Calculated properties

Calculations on Fe4O5 in No. 63 with HSE (remark: not the ground state; doubtful: it includes the strain energy of another functional's geometry) yield an E_form of -1.46 eV atom⁻¹.
With r²SCAN, we obtain for Pd4In2SnSb in No. 6 an E_form of -0.52 eV atom⁻¹.
Calculations on Mo3IrPtAl3 in No. 143 (P3 chemical order, 58% hetero-pairs) with MACE-MPA-0 (machine-learned potential) yield an E_form of -0.30 eV atom⁻¹.
With GGA-PBEsol, we obtain for W3ReO12 in No. 8 an E_form of -2.06 eV atom⁻¹.